Simulation summary

- MFM capacitor at V = 0 (film: Pca21 Hf0.5Zr0.5O2 (001), both electrodes: TiB2 (0001) with Ti termination), 8 cation planes thick, ordered alloy, AlB2-type TiB2 strained to fit the film, abrupt single-domain model, polarization counted from cubic fluorite, polarized from bottom to top, with one O moved from the film's outermost layer into the electrode at the top interface, one per 79 Å², neutral cell, planes counted from the interface that the polarization points away from: r²SCAN+rVV10 (remark: not checked against measurements) layer-averaged cation Bader charge (cation layer 1) 2.22 e, layer-averaged cation Bader charge (cation layer 2) 2.67 e, layer-averaged cation Bader charge (cation layer 3) 2.67 e, layer-averaged cation Bader charge (cation layer 4) 2.67 e, layer-averaged cation Bader charge (cation layer 5) 2.67 e, layer-averaged cation Bader charge (cation layer 6) 2.64 e